First-principles data

With DFT (PBEsol), we obtain for In incorporated on the Nb sublattice in NbCo₂ (Fd3̄m) (substitution level 1/8) a substitution energy E_sub of 0.6 eV. Calculations on Pb incorporated on the Mo sublattice in Zr₆MoAg (C2/m) (substitution level 1/4) with hybrid DFT (HSE06) yield a substitution energy E_sub of -1.1 eV. Calculations on As incorporated on the Te sublattice (6-fold site) in Te₄O₉ (R3̄) (substitution level 1/8) with DFT (r2SCAN) (remark: doubtful: it includes the strain energy of another functional's geometry) yield a substitution energy E_sub of 1.4 eV. Calculations on Zr incorporated on the Sn sublattice in calcium orthostannate (Ca₂SnO₄) (Pbam) (substitution level 1/4) with DFT-LDA (remark: doubtful: it includes the strain energy of another functional's geometry) yield a substitution energy E_sub of -5.3 eV. With r2SCAN+SOC, we obtain for W incorporated on the Hf sublattice in HfZrNbN₃ (P6̄m2) (substitution level 1/8) (remark: doubtful: it includes the strain energy of another functional's geometry) a substitution energy E_sub of 3.4 eV. With hybrid DFT (HSE06), we obtain for Ge incorporated on the Zn sublattice (site 1 of 8) in zinc sulfide (ZnS) (P3m1) (substitution level 1/24) (remark: doubtful: it includes the strain energy of another functional's geometry) a substitution energy E_sub of 2.7 eV. Calculations on V substituting for Sn in HfZr2SnSe8 (P-3m1) (1 in 4) with r2SCAN+rVV10 yield a substitution energy E_sub of -0.5 eV. With DFT (PBEsol), we obtain for Te incorporated on the Sb sublattice in ordered ScAs₀.₅Sb₀.₅ (P6₃/mmc) (substitution level 1/8) a substitution energy E_sub of -1.0 eV. Calculations on Mo substituting for Ta (3-fold site) in Ta3AlC2 (P63/mmc) (1 in 24) with SOGGA11 (remark: doubtful: it includes the strain energy of another functional's geometry) yield a substitution energy E_sub of 0.8 eV. Calculations on B substituting for Zn in wurtzite ZnSe (P63mc) (1 in 18) with r2SCAN+rVV10 (remark: doubtful) yield a substitution energy E_sub of 3.8 eV. With PBEsol+D3(BJ), we obtain for Se substituting for O (4-fold site) in bridgmanite (MgSiO3) (Pnma) (1 in 24) (remark: doubtful: it includes the strain energy of another functional's geometry) a substitution energy E_sub of 8.4 eV. With hybrid DFT (HSE06), we obtain for K incorporated on the Sr sublattice in SrPt₃P (C2/m) (substitution level 1/6) (remark: doubtful: the cells may differ in a second way, such as a distortion that only some of them made, so their differences needn't come from the stated change) a substitution energy E_sub of 2.2 eV. With DFT-LDA, we obtain for As incorporated on the P sublattice (3-fold site) in Mg₂LaZnP₃ (P6₃/mmc) (substitution level 1/18) (remark: doubtful: it includes the strain energy of another functional's geometry) a substitution energy E_sub of 0.1 eV. Calculations on Hf incorporated on the Zr sublattice in ZrNiAl (P6̄2m) (substitution level 1/9) with DFT (PBEsol) yield a substitution energy E_sub of 0.0 eV. Calculations on Ca incorporated on the Mg sublattice in MgLaY (I4mm) (substitution level 1/9) with MACE-MPA-0 (machine-learned potential) yield a substitution energy E_sub of 0.6 eV. With DFT (r2SCAN), we obtain for P incorporated on the C sublattice (site 1 of 4) in ordered Hf₂.₅Zr₀.₅C₂N (P3m1) (substitution level 1/16) a substitution energy E_sub of 1.8 eV. Calculations on Sn substituting for Sb (site 2 of 7) in Al8AsSb7 (P3m1) (1 in 21) with DFT (r2SCAN) yield a substitution energy E_sub of 1.4 eV. With MACE-MPA-0 (machine-learned potential), we obtain for S incorporated on the N sublattice (next to 6 Nb) in HfTa₂Nb₃N₆ (P6̄m2) (substitution level 1/24) a substitution energy E_sub of 2.8 eV. With optPBE-vdW, we obtain for Mn substituting for Co (next to 4 Co and 4 Ir) in IrCo2Ga (F-43m) (1 in 16) (remark: doubtful: it includes the strain energy of another functional's geometry) a substitution energy E_sub of -0.8 eV. Calculations on Br incorporated on the Cl sublattice in ordered Ba₂AsCl₀.₅I₀.₅ (P2/m) (substitution level 1/4) with DFT (r2SCAN) yield a substitution energy E_sub of 0.2 eV. With rVV10, we obtain for Br substituting for Se (site 4 of 5) in Hf2Zr2S3Se5 (P1) (1 in 10) a substitution energy E_sub of -0.5 eV. Calculations on S substituting for Cl in Rb2TiCl4Br2 (I4/mmm) (1 in 16) with WC (remark: doubtful: it includes the strain energy of another functional's geometry) yield a substitution energy E_sub of 2.6 eV. With r2SCAN+D3(BJ)-ATM, we obtain for Sb incorporated on the P sublattice in a sheet of AgP₂VS₆ (substitution level 1/4) (remark: not the ground state) a substitution energy E_sub of 1.5 eV. Calculations on Au incorporated on the Sn sublattice in L12 Pt₃Sn (Pm3̄m) (substitution level 1/8) with SevenNet-l3i5 (machine-learned potential) yield a substitution energy E_sub of 1.6 eV.